compound  case  theory  remark  stable charge q between the valence and conduction band edges of a-In3GaZn2O8 [e]
interstitial H near the interface of amorphous Al2O3 on amorphous In3GaZn2O8  2.1 Å into the amorphous In3GaZn2O8 from interface 1, bonded to 1 O at charge +1, bonded to 1 In + 1 Zn at charge -1  HISS  one site in one model; shallow levels aren't counted; includes a wider rearrangement of the stack  1
H interstitial near the amorphous HfO2/amorphous In3GaZn2O8 interface  z = 7.0 Å into a-In3GaZn2O8 (z = 0 at interface 2), nearest bonded atoms 1 O at q = +1 and 2 In at q = -1  TASK  one site in one model; shallow levels aren't counted  1